Calculated properties

orthorhombic WMoPt2 in No. 65 | BEEF-vdW (remark: without LO-TO splitting) | highest Γ-point phonon frequency 187 1/cm
tetragonal tantalum monophosphide in No. 109, under uniaxial strain of +0.8% in the [110] direction | r²SCAN | lattice parameter a 3.335 angstrom | lattice parameter c 11.37 angstrom | theoretical density 11.13 g/cc | nearest-neighbor distance averaged over all atoms 2.527 angstrom | minimum distance from P to its nearest neighbors 2.527 angstrom | longest center-to-vertex distance in the P coordination polyhedron 2.548 angstrom; vs measured: unstrained TaP (I41md): density 11.1 g/cm³; unstrained TaP (NbAs type, I41md): a = 3.319, c = 11.341 Å
tetragonal carbon disulphide in No. 136, +2.25% biaxial strain parallel to (001), zero out-of-plane strain | rVV10 (remark: doubtful) | directionally averaged hole effective mass (harmonic mean) 1.201 mₑ
monoclinic Ag4Ge2S4TeSe in No. 8, (001) in-plane biaxial strain of -1% | PBEsol | mean atomic volume 23.3 Å^3/atom
hexagonal FeCoPb in No. 194 | PET-OMat-S (machine-learned potential) | ΔEf 0.49 eV atom⁻¹
CoAuCuBi3 in P-3m1, at 1.5 GPa | r²SCAN | ΔV/V0 -1.631 %
orthorhombic KCO2H in No. 63 | HSE06+BSE | binding energy of the lowest zero-momentum exciton 3.718 eV | EX (lowest bright state) 5.241 eV
In2Ge2O7 in Fd-3m | HSE06 | calculated band-gap energy 3.17 eV; vs measured: In2Ge2O7 (C2/m): band gap 4.43 eV
hexagonal MgCu5 in No. 189 | MACE-MPA-0 (machine-learned potential) | incompressibility 97 GPa
tetragonal Hg2ZnS2Se in No. 107 | r²SCAN | reflectance at 589 nm 31.81 % | real part of the complex refractive index at 589 nm 3.434 | real part of the complex refractive index at 193 nm 1.274 | imaginary part of the refractive index at 193 nm 1.631
wurtzite ZnSe in P63mc | HISS | calculated smallest valence-to-conduction band gap at the same k-point 2.913 eV | directionally averaged hole effective mass (harmonic mean) 0.366 mₑ; vs measured: band gap 2.8 eV (wurtzite, 0 K, direct); ZnSe (F-43m): hole mass 0.6 m_e (density-of-states)
tetragonal SrCdCr2O8 in No. 119 | PET-OMAD-S (machine-learned potential) (remark: without LO-TO splitting) | highest Γ-point phonon frequency 925 1/cm